Simulation summary

1. GeNiY(101) [Pnma]: r2SCAN meta-GGA r2SCAN molecular adsorption energy of H2 -0.18 eV
2. Ag2In2S5Zn(010) [Cm]: r2SCAN meta-GGA r2SCAN molecular adsorption energy of H2 -0.08 eV
3. Al3La9N2(001) [P4/mmm]: r2SCAN meta-GGA r2SCAN molecular adsorption energy of H2 -0.18 eV
4. AsS3Sc4(001) [I4/mmm]: r2SCAN meta-GGA r2SCAN molecular adsorption energy of H2 -0.12 eV
5. Sc6O5 [C2/m], (10-1) surface: r2SCAN meta-GGA r2SCAN molecular adsorption energy of H2 -0.17 eV
6. Ga2OSc6(20-21) [P-3m1]: r2SCAN meta-GGA r2SCAN molecular adsorption energy of H2 -0.21 eV
7. GeNTi2(10-10) [P63/mmc]: r2SCAN meta-GGA r2SCAN molecular adsorption energy of H2 -0.22 eV
8. LaLuO2 [R-3m], (10-14) surface: r2SCAN meta-GGA r2SCAN molecular adsorption energy of H2 -0.12 eV
9. chalcopyrite As2MgSn(110) [I-42d]: r2SCAN meta-GGA r2SCAN molecular adsorption energy of H2 -0.10 eV
10. Au12Ca2Pd5(10-11) [R-3m]: r2SCAN meta-GGA r2SCAN molecular adsorption energy of H2 -0.43 eV
11. olivine-type Mg2S4Si(100): r2SCAN meta-GGA r2SCAN molecular adsorption energy of H2 -0.06 eV
12. Y2CuS [Cmcm], (010) surface: r2SCAN meta-GGA r2SCAN molecular adsorption energy of H2 -0.15 eV
13. Y3BiTe2 [Immm], (103) surface: r2SCAN meta-GGA r2SCAN molecular adsorption energy of H2 -0.21 eV
14. orthorhombic perovskite lutetium cobaltite(121): r2SCAN meta-GGA r2SCAN molecular adsorption energy of H2 -0.34 eV
15. Cu2Ge3O8(100) [C2/m]: r2SCAN meta-GGA r2SCAN molecular adsorption energy of H2 -0.15 eV
16. NdRe2Si2B [P4/mmm], (001) surface: r2SCAN meta-GGA r2SCAN molecular adsorption energy of H2 -0.17 eV
17. hafnium ditelluride(100) [Fd-3m]: r2SCAN meta-GGA r2SCAN molecular adsorption energy of H2 -0.20 eV
18. sphalerite (zinc sulfide), (110) slab: r2SCAN meta-GGA r2SCAN molecular adsorption energy of H2 -0.07 eV
19. HgMnO6Te(0001) [P312]: r2SCAN meta-GGA r2SCAN molecular adsorption energy of H2 -0.11 eV
20. CoGaHf(11-21) [P-62m]: r2SCAN meta-GGA r2SCAN molecular adsorption energy of H2 -0.26 eV
21. NiGaAlO4 [Imma], (001) surface: r2SCAN meta-GGA r2SCAN molecular adsorption energy of H2 -0.36 eV
22. alpha-beryllium sulfate(100): r2SCAN meta-GGA r2SCAN molecular adsorption energy of H2 -0.09 eV
23. Eu2Ru2O7 [Fd-3m], (111) surface: r2SCAN meta-GGA r2SCAN molecular adsorption energy of H2 -0.45 eV
24. Na3AsSe3 [P213], (100) surface: r2SCAN meta-GGA r2SCAN molecular adsorption energy of H2 -0.07 eV